Simulation summary

| crystal | space group | system | functional | remark | result |
|---|---|---|---|---|---|
| KCrP2S7 | C2 | (10-1) surface, ending in S over S, P, S, KCrS3, S and P, from the bulk band edges | hybrid DFT (HSE06) | - | IP 6.6 eV |
| BaY2O4 | Pnma, No. 62 | interstitial barium (Ba_i) | r²SCAN with HSE06 band edges | further charges may be stable | unpaired electron number in the q = +2 state 0.00; unpaired electron number in the q = +1 state 1 |
| Zr9Pt11(100) surface | I4/m, No. 87 | ZrPt3-terminated, with Zr beneath | DFT (r2SCAN) | - | work function Φ 4.0 eV |
| MgNb2O6 | Pbcn | (010) surface, ending in 6 O over Mg, from the bulk band edges | hybrid DFT (HSE06) | - | IP 8.5 eV |
| ZrCuSiAs-type LaZnAsO | P4/nmm, No. 129 | substitutional lithium impurity at the zinc site (Li_Zn) | hybrid DFT (HSE06) | - | acceptor ionization energy (0/−) 0.01 eV; (0/−) acceptor level below the conduction band 1.29 eV |
| zincblende BAs | F-43m, No. 216 | diffusion of boron-site tin via boron vacancies, q=-2 | hybrid DFT (HSE06) | The r2SCAN search in 216 sites also met a path whose top is at only about 3.6 eV | E_mig for 3D diffusion 4.05 eV; peak energy of the highest guest-atom jump 1.49 eV |
| Cu2GaAlSe4(101) surface | I-4, No. 82 | Se-terminated, with Al, Se and Ga beneath, from the bulk band edges | DFT (r2SCAN) | - | IP 5.3 eV |
| m-HfO2 | - | nitrogen-tantalum pair (N_O–Ta_Hf) | PBE0 | N_O–Ta_Hf(+6) has rearranged away from the named sites; N_O–Ta_Hf(+6) may not be converged; the host may rearrange around N_O–Ta_Hf(+5) | (6+/5+) transition level above the valence band 0.67 eV |
| corundum (Al2O3) | - | carbon-yttrium pair (C_Al–Y_Al) | DFT (r2SCAN) | C_Al–Y_Al(-4) has rearranged away from the named sites; the host may rearrange around C_Al–Y_Al(-4); C_Al–Y_Al(-5) can rearrange into a lower defect; C_Al–Y_Al(-5) has rearranged away from the named sites; the host may rearrange around C_Al–Y_Al(-5); C_Al–Y_Al(-5) may not be converged | (4−/5−) transition level above the valence band 6.06 eV |
| orthorhombic Sr2Si(100) surface | - | Sr-terminated, with Sr beneath, from the bulk band edges | hybrid DFT (HSE06) | - | CBM depth below vacuum 1.5 eV |
| L10 MnPd | P4/mmm | dilute Si solute | DFT (r2SCAN) | it replaces Mn | heat of solution ΔH_sol at the solubility limit 0.86 eV; volume change of the host lattice -1.6 Å³ per solute atom |
| GaAl2Te3 | C2/m, No. 12 | - | r²SCAN+rVV10 | - | computed direct gap Eg,dir with spin-orbit coupling included 1.57 eV |
| Ag2InGaTe4 | I-4, No. 82 | substitutional nitrogen impurity at the tellurium site (N_Te) | DD-RSH-CAM | - | acceptor ionization energy (0/−) 0.04 eV; (0/−) acceptor level below the conduction band 1.37 eV |
| Li3Pd | Fm-3m | (100) surface, ending in LiPd over 2 Li and, on the other side, ending in 2 Li over LiPd | DFT (r2SCAN) | - | average surface energy of the two slab faces 0.75 J m⁻²; directionally averaged mean tensile surface stress f 0.9 N/m |
| Gd5Y11O24(01-1) surface | P1, No. 1 | Y3O3-terminated, with GdO3 beneath, from the bulk band edges | DFT (r2SCAN) | - | CBM depth below vacuum 0.6 eV |
| TiCrC(11-20) surface | P-62m, No. 189 | Cr-terminated, with 2 Ti beneath and, on the other side, terminated by 2 Cr, with 3 C beneath | DFT (r2SCAN) | - | average surface energy of the two slab faces 2.47 J m⁻²; directionally averaged mean tensile surface stress f 4.5 N/m |
| BaAlNbO5 | C2/c, No. 15 | substitutional lanthanum impurity at the barium site (La_Ba) | r²SCAN with HSE06 band edges | further charges may be stable; Its formation energy is below zero at every Fermi level, so either the crystal takes up this defect in bulk, or a competing phase that would limit it isn't listed | unpaired electron number in the q = +1 state 0.00; unpaired electron number in the q = 0 state 1 |
| 4H-SiC | P63mc | Al on Si's site next to O on C's site | hybrid DFT (HSE06) | - | association energy for Al_Si[−] + O_C[2+] → (Al_Si-O_C)[+] (positive if bound) 1.82 eV; association energy for Al_Si[−] + O_C[+] → (Al_Si-O_C)[0] (positive if bound) 1.31 eV; association energy for Al_Si[−] + O_C[0] → (Al_Si-O_C)[−] (positive if bound) 0.75 eV |
| PbSb2Te4(0001) surface | R-3m, No. 166 | Te-terminated, with Sb beneath | r²SCAN+rVV10 | - | E_surf 0.2 J m⁻² |
| fresnoite (Ba2TiSi2O8) | - | barium vacancy defect (Vac_Ba) | r²SCAN with HSE06 band edges | further charges may be stable | (−/2−) double acceptor level above the valence band 1.98 eV; (−/2−) double acceptor level below the conduction band 3.87 eV |
| CaCr2Al10(210) surface | P4/nmm, No. 129 | terminated by Al (out of 4 Al), with Cr (out of CrAl), Al (out of CrAl), 3 Al (out of 4 Al) and 2 Al beneath | DFT (r2SCAN) | - | E_surf 1.3 J m⁻² |
| KNbS2 | P63/mmc, No. 194 | hydrogen interstitial (H_i) | r²SCAN with HSE06 band edges | further charges may be stable | (+/−) transition level above the valence band 0.86 eV; (+/−) transition level below the conduction band 0.42 eV |
| ordered ZnTe0.8S0.2 | Imm2, No. 44 | sulfur vacancy defect (Vac_S) | r²SCAN+rVV10 with HSE06 band edges | - | (2+/0) transition level above the valence band 0.57 eV; (2+/0) transition level below the conduction band 1.40 eV |
| La2WO6 | Pmn21, No. 31 | tungsten vacancy defect (Vac_W), on the 2a site, fractional coordinates 0, 0.25, 0.52 | r²SCAN with HSE06 band edges | - | unpaired electron number in the q = -6 state 0.00 |